First-principles data

When an In atom (with a share of the trapped electrons; neighbours O at 2.10, 2.15, 2.20 and 2.30 Å; nearest metal In at 2.84 Å; 2.21 Å from the defect) at an O vacancy holding one H (charge -1; as H on metal; the missing O was bonded to 1 In, 1 Ga and 1 Zn; nearest metals Zn at 1.9 Å, Ga at 1.9 Å, In at 2.2 Å, Ga at 3.2 Å and In at 3.7 Å) in amorphous In-Ga-Zn-O (In:Ga:Zn = 3:2:1) is calculated with LAK ΔSCF on r2SCAN geometries (remark: not checked against measurements; a learned potential made the glass; metals trap two of the electrons, and in HSE06 such forms are almost never as stable as charge +1; without the cell's charged background, about 0.2 eV higher per unit of positive charge), the EB(In 3d) − ⟨EB(In 3d, defect-free film)⟩ is -0.41 eV. When an In atom (neighbours O at 2.11, 2.12, 2.14, 2.17, 2.21 and 2.57 Å; nearest metal In at 3.22 Å; 2.6 Å from the defect) at interstitial H (charge +1; as a hydroxyl; nearest metals Ga at 2.4 Å, In at 2.6 Å, In at 2.7 Å, In at 2.8 Å and In at 3.1 Å) in In-Ga-O in the amorphous phase (In:Ga at. ratio 3:1) is calculated with HSE06 ΔSCF on r2SCAN geometries (remark: not checked against measurements; a learned potential made the glass; without the cell's charged background, about 0.2 eV higher per unit of positive charge), the EB(In 3d) − ⟨EB(In 3d, defect-free film)⟩ is 0.22 eV.